TeSe3O8 (C2) was studied in HSE06, where its effective mass of electrons equals 0.86 m_e. Cs2CdTiO4 (I-4) was studied in r2SCAN+D3(BJ), where its effective mass of electrons equals 0.61 m_e. Within r2SCAN, an isolated sheet of Sb4SSeTe4 (uniaxial Δa/a_0 = -2%, with a the shortest lattice vector) is found to have an effective mass of electrons of 0.18 m_e. Ca2ScNbO6 (P4/mmm) was studied in MS2 (remark: doubtful), where its effective mass of electrons equals 0.42 m_e.